## amorphous SiO2 surface with an OH density of 4.1 nm⁻², (benzene)(1,3-cyclohexadiene)ruthenium adsorbed, in-plane cell area 1.45 nm²
optB88-vdW//r2SCAN+rVV10 results
remark: not checked against measurements; one patch of a glass that a learned potential made; the slab has a lower form
molecular E_ads, negative for exothermic adsorption: -1.28 eV